Formula	Space group	System	Method	Cleavage energy [J/m2]
Sb2Te3	P-3m1	sheet, 2 layers	r²SCAN+D3(BJ)	0.31